Calculated properties

Na2PdH6 (Fm-3m) / optB88-vdW / formation energy: -0.21 eV per atom
Mg2La2CuAgP4 (No. 8) / r2SCAN+rVV10 / formation energy: -1.05 eV per atom
K2HgF5 (No. 123) / PBEsol / formation energy: -1.93 eV per atom
Sr4CdCuP2As2 (No. 6) / PBEsol / formation energy: -0.80 eV per atom
HfRhIrSn (No. 216) / HSE06 / formation energy: -0.83 eV per atom
Ba2CuO2F2 (No. 139) / TM (remark: doubtful: it includes the strain energy of another functional's geometry) / formation energy: -2.72 eV per atom
HfTiAu2 (P4mm) / WC / formation energy: -0.52 eV per atom
AgCuSn4 (No. 123) / WC (remark: doubtful: it includes the strain energy of another functional's geometry) / formation energy: 0.00 eV per atom
BaGa3Al (No. 107) / r2SCAN / formation energy: -0.45 eV per atom
Sr4Zr3PbO12 (No. 229) / r2SCAN / formation energy: -3.12 eV per atom
InAl2GaN2Sb2 (No. 6) / r2SCAN+D3(BJ)+SOC / formation energy: -0.31 eV per atom
Ni2CuAuSn8 (I4/mmm) / r2SCAN / formation energy: -0.03 eV per atom